First-principles data

| Crystal | Space group | Case | Method | Remark | Result |
|---|---|---|---|---|---|
| aluminum nitride (AlN) | P6<sub>3</sub>mc | ordered substitutional alloy with Ga occupying 1/4 of the Al sites, B4 parent lattice, cell formula Al<sub>3</sub>GaN<sub>4</sub>, cell symmetry P3m1, total charge 0, complete (0001) planes of Ga, [0001] tensile test under uniaxial stress conditions | GGA-PBEsol | - | true axial stress σ<sub>t</sub> under 15% tensile strain 38.9 GPa; true axial stress σ<sub>t</sub> under 17.5% tensile strain 38.2 GPa; true axial stress σ<sub>t</sub> under 20% tensile strain 31.3 GPa |
| carbon (C) | Fd-3m | constant hydrostatic P = −2 GPa, tension ∥ [100], other σ<sub>ij</sub> relaxed, σ and ε referenced to the state under P alone | GGA-PBEsol | - | true axial stress σ<sub>t</sub> under 30% tensile strain 200.4 GPa; true axial stress σ<sub>t</sub> under 32.5% tensile strain 205.5 GPa; true axial stress σ<sub>t</sub> under 35% tensile strain 208.9 GPa; true axial stress σ<sub>t</sub> under 37.5% tensile strain 210.2 GPa; true axial stress σ<sub>t</sub> under 40% tensile strain 208.3 GPa; true axial stress σ<sub>t</sub> under 42.5% tensile strain 205.2 GPa |
| silicon (Si) | Fd-3m | uniaxial tension along [111] superimposed on a constant hydrostatic pressure of 4 GPa, other stress components relaxed, stress and strain relative to the hydrostatic state | RPBE | - | true axial stress σ<sub>t</sub> under 15% tensile strain 21.3 GPa; true axial stress σ<sub>t</sub> under 17.5% tensile strain 22.5 GPa; true axial stress σ<sub>t</sub> under 20% tensile strain 22.8 GPa; true axial stress σ<sub>t</sub> under 22.5% tensile strain 22.5 GPa; true axial stress σ<sub>t</sub> under 25% tensile strain 21.8 GPa |
| GaAs | F-43m | under a constant hydrostatic pressure of 8 GPa, in tension along [100], other stresses relaxed, stress and strain counted from the hydrostatic state | GGA-PBEsol | - | true axial stress σ<sub>t</sub> under 15% tensile strain 15.0 GPa; true axial stress σ<sub>t</sub> under 17.5% tensile strain 17.3 GPa; true axial stress σ<sub>t</sub> under 20% tensile strain 19.1 GPa; true axial stress σ<sub>t</sub> under 22.5% tensile strain 20.4 GPa; true axial stress σ<sub>t</sub> under 25% tensile strain 21.4 GPa |
| germanium (Ge) | Fd-3m | ordered substitutional alloy with Sn occupying 1/8 of the Ge sites, cell formula Ge<sub>7</sub>Sn, SG P-43m, charge 0, tensile axis [111], other σ<sub>ij</sub> = 0 | r²SCAN | - | true axial stress σ<sub>t</sub> under 1% tensile strain 1.35 GPa; true axial stress σ<sub>t</sub> under 2.5% tensile strain 3.19 GPa; true axial stress σ<sub>t</sub> under 5% tensile strain 5.99 GPa; true axial stress σ<sub>t</sub> under 7.5% tensile strain 8.41 GPa; true axial stress σ<sub>t</sub> under 10% tensile strain 10.3 GPa; true axial stress σ<sub>t</sub> under 12.5% tensile strain 11.9 GPa |
| tantalum nitride (TaN) | P-6m2 | WC prototype, tensile loading in the [0001] direction at fixed hydrostatic pressure P = 4 GPa, other stresses relaxed, stress and strain referenced to equilibrium at P | r²SCAN | - | true axial stress σ<sub>t</sub> under 15% tensile strain 90.6 GPa |
| ruthenium (Ru) | P6<sub>3</sub>/mmc | uniaxial tension along [0001] superimposed on a constant hydrostatic pressure of 4 GPa, other stress components relaxed, stress and strain relative to the hydrostatic state | GGA-PBEsol | past the first instability in r2SCAN | true axial stress σ<sub>t</sub> under 10% tensile strain 47.4 GPa; true axial stress σ<sub>t</sub> under 12.5% tensile strain 53.7 GPa; true axial stress σ<sub>t</sub> under 15% tensile strain 57.0 GPa; true axial stress σ<sub>t</sub> under 17.5% tensile strain 57.8 GPa; true axial stress σ<sub>t</sub> under 20% tensile strain 57.6 GPa; true axial stress σ<sub>t</sub> under 22.5% tensile strain 56.9 GPa |
| tungsten (W) | Im-3m | uniaxial strain ε<sub>zz</sub>, z ⊥ (111), ε<sub>xx</sub> = ε<sub>yy</sub> = ε<sub>xy</sub> = 0 | GGA-PBEsol | - | true axial stress σ<sub>t</sub> under 36% tensile strain 52.8 GPa; true axial stress σ<sub>t</sub> under 39% tensile strain 52.0 GPa |
| iridium (Ir) | Fm-3m | tensile loading in the [100] direction, uniaxial stress state | RPBE | - | true axial stress σ<sub>t</sub> under 1% tensile strain 4.31 GPa; true axial stress σ<sub>t</sub> under 2.5% tensile strain 10.6 GPa; true axial stress σ<sub>t</sub> under 5% tensile strain 20.1 GPa; true axial stress σ<sub>t</sub> under 7.5% tensile strain 28.2 GPa; true axial stress σ<sub>t</sub> under 10% tensile strain 34.6 GPa |
| aluminum (Al) | Fm-3m | tensile loading in the [111] direction, uniaxial stress state | GGA-PBEsol | - | true axial stress σ<sub>t</sub> under 1% tensile strain 0.94 GPa; true axial stress σ<sub>t</sub> under 2.5% tensile strain 2.26 GPa; true axial stress σ<sub>t</sub> under 5% tensile strain 4.21 GPa; true axial stress σ<sub>t</sub> under 7.5% tensile strain 5.89 GPa; true axial stress σ<sub>t</sub> under 10% tensile strain 7.33 GPa; true axial stress σ<sub>t</sub> under 12.5% tensile strain 8.53 GPa |
| gallium nitride (GaN) | P6<sub>3</sub>mc | ordered substitutional alloy with In occupying 1/6 of the Ga sites, B4 parent lattice, cell formula Ga<sub>5</sub>InN<sub>6</sub>, cell symmetry P31m, total charge 0, tensile axis [0001], uniaxial stress conditions | RPBE | - | true axial stress σ<sub>t</sub> under 1% tensile strain 2.78 GPa; true axial stress σ<sub>t</sub> under 2.5% tensile strain 6.88 GPa; true axial stress σ<sub>t</sub> under 5% tensile strain 13.2 GPa; true axial stress σ<sub>t</sub> under 7.5% tensile strain 18.6 GPa; true axial stress σ<sub>t</sub> under 10% tensile strain 22.5 GPa; true axial stress σ<sub>t</sub> under 11.6% tensile strain 23.4 GPa |
| CoSi2 | Fm-3m | fluorite-type structure, in uniaxial strain normal to (100), lateral lattice held | r²SCAN | run without spin, though a magnetic state lies lower at the highest stress | true axial stress σ<sub>t</sub> under 18% tensile strain 27.0 GPa; true axial stress σ<sub>t</sub> under 21% tensile strain 28.9 GPa; true axial stress σ<sub>t</sub> under 24% tensile strain 30.5 GPa |